formula & theory & specific resistance [fΩ m²] \\
\hline
Σ13(320) CSL boundary in Mo containing a roomy-site monovacancy and decorated with S both in interstitial void 2 and in place of the tight-site Mo atom & LDA (SIESTA, on a learned potential's structure, single-ζ) & 1.217 \\